Computed values

DFT (PBE) gives Li4In2GaAs in R-3m a mean density of states in a window of roughly ±0.2 eV centred on E$_{F}$ of 0.308 states/eV per atom.
DFT (PBE) gives cubic strontium cobaltate (biaxial ε$_{∥}$ = -1%, (001) plane) a mean density of states in a window of roughly ±0.2 eV centred on E$_{F}$ of 0.638 states/eV per atom, a spin polarization near E$_{F}$ of -74.99 % and a highest spin moment of any atom of 1.899 μ_B. In the lab, unstrained SrCoO3 (cubic perovskite, Pm-3m) shows an ordered moment of 2.1 μB (polycrystal, for Co, electrochemical synthesis).
PW91 gives BiRuO3 in P4mm a mean density of states in a window of roughly ±0.2 eV centred on E$_{F}$ of 0.482 states/eV per atom.
DFT (PBE) predicts that HfWZr$_{2}$Si$_{4}$ (hafnium tungsten zirconium silicide) in Pm, no. 6 has a mean density of states in a window of roughly ±0.2 eV centred on E$_{F}$ of 0.483 states/eV per atom.
SCAN gives dipalladium silicide in P6$_{3}$/mmc, no. 194 (6 GPa) a mean density of states in a window of roughly ±0.2 eV centred on E$_{F}$ of 0.411 states/eV per atom.
rSCAN predicts that LaRe$_{3}$Si$_{2}$ (lanthanum rhenium silicide) in P6/mmm, no. 191 (biaxial ε$_{∥}$ = +3%, (0001) plane) (remark: doubtful: the k-mesh, or the interpolation on it, may be too coarse) has a mean density of states in a window of roughly ±0.2 eV centred on E$_{F}$ of 0.827 states/eV per atom.
DFT (PBEsol) predicts that the Nb-W-Zn compound Nb$_{3}$W$_{3}$Zn$_{4}$ in Amm2, no. 38 (biaxial ε$_{∥}$ = -3.6%, (010) plane) has a mean density of states in a window of roughly ±0.2 eV centred on E$_{F}$ of 0.427 states/eV per atom.
DFT (PBEsol) predicts that TiInO$_{3}$ (titanium indium oxide) in R3c, no. 161 has a mean density of states in a window of roughly ±0.2 eV centred on E$_{F}$ of 0.551 states/eV per atom.